Crystal & Space group & Functional & Result \\
\hline
Ag₃Zr & P6₃/mmc & PET-MAD-S 1.6 (machine-learned potential) & elastic constant C11 94.68 GPa; elastic constant C12 155.4 GPa; elastic constant C13 73.95 GPa; elastic constant C33 178.9 GPa; elastic constant C44 35.00 GPa \\
AlAsSeZn & R3m & PET-OMat-S (machine-learned potential) & elastic constant C44 30.73 GPa; Poisson's ratio (Hill average) 0.260; longitudinal speed of sound in a polycrystal 4.939 km/s; transverse speed of sound in a polycrystal 2.813 km/s; elastic Debye temperature 324.7 K \\